Calculated properties

the product complex of the gas-phase abstraction Rh(EtCp)(CO)2 + F → Rh(cyclo[C(CHCH3)CHCHCHCH])(CO)2 + HF, doublet
functional: ωB97X-D3(BJ)
entropy minus the summed entropies of the isolated reactants, all at 1 bar and 298 K: -96.2 J/(mol K)
net Hirshfeld charge on the first reactant moiety: 0.24 e
α minus β electron population on the first reactant's atoms: 0.99

SnCl2···SiCl3 pre-reaction complex for gas-phase abstraction leading to SnCl + SiCl4, spin-1/2 state
functional: ωB97X-D3(BJ)
entropy minus the summed entropies of the isolated reactants, all at 1 bar and 298 K: -160.4 J/(mol K)
length of the additional Sn-Si bond between the two reactants: 2.58 Å
bond order (Mayer) of the additional Sn···Si bonding interaction between the reactants: 0.82
net Hirshfeld charge on the first reactant moiety: -0.04 e
α minus β electron population on the first reactant's atoms: 0.76